Computed values

r²SCAN gives rhombohedral RuRh (#166) ((11-20) biaxial strain, ε = -0.75%) a mean Fermi velocity of 6.377 10⁵ m/s, an energy relative to the unstrained cell of 3.513 meV/atom and a mean in-plane stress, positive in tension of -5.150 GPa.